Computed values

Al (Fm-3m), Rh solute atom at an Al lattice site, coherent TB on (111),
functional: r2SCAN (VASP)
relaxation volume far from the fault: -6.6 Å^3